First-principles data

[r²SCAN+D3(BJ)] Sn3TiS8 (No. 164), N-for-S substitution (site 3 of 4), sublattice concentration 1/24 (remark: doubtful): substitution energy E_sub = 2.8 eV
[HSE] ZnHg2Cd2S5 (No. 22), Al-for-Hg substitution, sublattice concentration 1/6 (remark: doubtful: it includes the strain energy of another functional's geometry): substitution energy E_sub = -1.2 eV
[HSE] La2Ru3Ni (R-3m), Sr substituting for La, 1 in 8: substitution energy E_sub = 1.4 eV
[r²SCAN+SOC] NiAs-type AlAs (No. 194), Ta-for-Al substitution, sublattice concentration 1/18 (remark: doubtful: it includes the strain energy of another functional's geometry): substitution energy E_sub = 0.3 eV
[r²SCAN] V2CaO5 (No. 59), S-for-O substitution (next to 1 V), sublattice concentration 1/20 (remark: not the ground state): substitution energy E_sub = 3.2 eV
[r²SCAN] Al10Cu2MoW3 (No. 123), Pb-for-Al substitution (next to 6 Al, 2 Cu, 1 Mo and 3 W), sublattice concentration 1/20: substitution energy E_sub = 2.8 eV
[r²SCAN] Al5P4Sb (Cm), Ga substituting for Al (site 5 of 5), 1 in 25: substitution energy E_sub = 0.3 eV
[GGA-PBEsol] BiLaTe (No. 129), I-for-Te substitution, sublattice concentration 1/8 (remark: doubtful): substitution energy E_sub = -0.6 eV
[HSE] Al4CO4 (Cmc21), Se substituting for C, 1 in 6: substitution energy E_sub = 3.9 eV
[BEEF-vdW] In2CuAuTe4 (No. 82), Pt-for-Au substitution, sublattice concentration 1/5 (remark: doubtful: it includes the strain energy of another functional's geometry): substitution energy E_sub = 0.5 eV
[LDA] SnZrS3Se (No. 12), Sb-for-Sn substitution (next to 4 S and 2 Se), sublattice concentration 1/4 (remark: doubtful: it includes the strain energy of another functional's geometry): substitution energy E_sub = 0.5 eV
[GGA-PBEsol] Au2Nb (No. 191), Y-for-Nb substitution, sublattice concentration 1/9 (remark: doubtful): substitution energy E_sub = -1.7 eV
[LDA] Bi4Si3O12 (I-43d), Ag substituting for Si, 1 in 6 (remark: doubtful: it includes the strain energy of another functional's geometry): substitution energy E_sub = 11.0 eV
[r²SCAN] TiLaO3 (No. 167), N-for-O substitution, sublattice concentration 1/18: substitution energy E_sub = 2.1 eV
[GGA-PBEsol] JBW zeolite SiO2, N-for-O substitution (site 2 of 4), sublattice concentration 1/24: substitution energy E_sub = 5.4 eV
[GGA-PBEsol] GeBiTe3 (No. 2), Ga-for-Ge substitution, sublattice concentration 1/6: substitution energy E_sub = -0.4 eV
[optB88-vdW] Sc4Ge2N (No. 139), C-for-N substitution, sublattice concentration 1/5 (remark: doubtful: it includes the strain energy of another functional's geometry): substitution energy E_sub = 2.5 eV
[rVV10] TiSnSe4 (P-3m1), Ga substituting for Sn, 1 in 8: substitution energy E_sub = 0.2 eV
[vdW-DF-C09] Ni3Al8 (C2/m), Au substituting for Ni (next to 12 Al), 1 in 9 (remark: doubtful: it includes the strain energy of another functional's geometry): substitution energy E_sub = 0.6 eV
[r²SCAN] Sc2NO (No. 166), Zr-for-Sc substitution, sublattice concentration 1/26: substitution energy E_sub = 1.0 eV
[r²SCAN] Pb4Sn3S4Se3 (Cm), As substituting for Se (site 1 of 3), 1 in 9 (remark: doubtful: it includes the strain energy of another functional's geometry): substitution energy E_sub = 1.3 eV
[SCAN+rVV10] SnCu4Sr (No. 216), Mn-for-Cu substitution, sublattice concentration 1/16 (remark: doubtful: it includes the strain energy of another functional's geometry): substitution energy E_sub = 0.5 eV
[HSE] SnPb5Te6 (No. 10), S-for-Te substitution (site 2 of 4), sublattice concentration 1/12 (remark: doubtful: it includes the strain energy of another functional's geometry): substitution energy E_sub = 0.0 eV
[HSE] MgC2 (No. 136), Bi-for-Mg substitution, sublattice concentration 1/16 (remark: doubtful: it includes the strain energy of another functional's geometry): substitution energy E_sub = 5.4 eV